First-principles data

Y2SSe2 (Immm) / mBEEF (remark: doubtful: it includes the strain energy of another functional's geometry) / ΔHf: -2.19 eV atom⁻¹
Al6PAs5 (Cm), (010) face, 6.0 Å film / LDA / ionization potential (IP): 5.62 eV
MgZnO2 (P2/m), neutral F interstitial (F_i), 32-atom cell, from the pure elements / SevenNet-l3i5+D3(BJ) (machine-learned potential) / defect formation energy: 1.72 eV
SrAgZn2In (Imm2), (100) surface, 6.5 Å film / PBEsol / vacuum work function: 3.51 eV